Ba₅CaGa₂O₂ (I4/mmm, #139)
functional: GGA-PBEsol
remark: doubtful: the cell and its end members may not have kept one structure
energy relative to the composition-weighted average of Ca₃GaO and Ba₃GaO in their Pm-3m forms: 16.40 meV/atom

BaCa₅Ga₂O₂ (I4/mmm, #139)
functional: GGA-PBEsol
remark: doubtful: the cell and its end members may not have kept one structure
energy relative to the composition-weighted average of Ca₃GaO and Ba₃GaO in their Pm-3m forms: 25.28 meV/atom